{"compound": "Ge dangling bond (backed by two Ge and one O) with P in place of the Ge near the interface of HfO2 on Ge(001)", "system": "interface 2 (lower Ge(001) face in contact with HfO2), 0.3 Å into the Ge", "method": "HISS", "remark": "one site in one model; not checked against measurements", "passivation reaction energy (negative if exothermic) exchanging atoms with black P and Ge (Fermi level at mid-gap of Ge) [eV]": -0.20}
{"compound": "Ge dangling bond (backed by three O) with P in place of the Ge near the interface of nitrided GeO2 on Ge(001)", "system": "a-GeO2 side of interface 1, d = 5.1 Å", "method": "DFT-HSE06", "remark": "one site in one model; the defect moves or rebonds away from this site; not checked against measurements", "passivation reaction energy (negative if exothermic) exchanging atoms with black P and Ge (Fermi level at mid-gap of Ge) [eV]": -1.73}